At the PBEsol+U level, a neutral N vacancy in Mg3MnN3 (P-3) (42-atom cell) shows a total spin moment per cell of 1 Bohr magnetons and a largest single-site spin moment (m_max) of 3.171 Bohr magnetons.
At the r2SCAN level, Ca substituting for Ga in Ga2S2Te (I41md) (25% Ca) shows a total spin moment per cell of 1 Bohr magnetons and a largest single-site spin moment (m_max) of 0.305 Bohr magnetons.
At the WC level, Fe substituting for Co in Mg2CoH5 (P4/nmm) (1 in 8) shows a total spin moment per cell of 1.002 Bohr magnetons and a largest single-site spin moment (m_max) of 0.363 Bohr magnetons.
At the PBEsol level, Bi substituting for W in tetragonal BaWO4 (1 in 4) shows a total spin moment per cell of 1 Bohr magnetons and a largest single-site spin moment (m_max) of 0.156 Bohr magnetons.
According to PBEsol, N substituting for O in BiGaO3 (No. 148) (1 in 24) (remark: doubtful: it relaxed to a cell whose proportions differ from the given one's by over 8%) has a total spin moment per cell of 1 Bohr magnetons and a largest single-site spin moment (m_max) of 0.631 Bohr magnetons.
According to SCAN+rVV10, Sn substituting for P (site 4 of 5) in In4Al2NP5 (No. 6) (1 in 10) (remark: doubtful: the moment doesn't fit the electron count, so bands are partly filled on this k-mesh) has a total spin moment per cell of 0.555 Bohr magnetons and a largest single-site spin moment (m_max) of 0.129 Bohr magnetons.
At the r2SCAN level, neutral antisite Sb on the S sublattice (next to 1 Cu and 1 S) in Rb2Ba3Cu2Sb2S10 (No. 12) (38-atom cell) shows a total spin moment per cell of 1 Bohr magnetons and a largest single-site spin moment (m_max) of 0.218 Bohr magnetons.
According to r2SCAN, a neutral Be-site vacancy (site 2 of 2) in Be2ZnTe3 (No. 9) (36-atom cell) (remark: doubtful: the moment doesn't fit the electron count, so bands are partly filled on this k-mesh) has a total spin moment per cell of 1.222 Bohr magnetons and a largest single-site spin moment (m_max) of 0.115 Bohr magnetons.